Calculated properties

According to r2SCAN + T-matrix and Boltzmann transport, Ta on Zn's site in ZnInGaO4 (R3m) (ordered model, charge +3, no free-carrier scattering, 1e20 defects/cm³, 300 K, relaxation-time approximation) (remark: this method missed its lab check on dopants that give free carriers; the defect's scattering is probably a little low; the real, disordered material conducts heat much less well) has a Λph at 50% cumulative κph of 250 nm.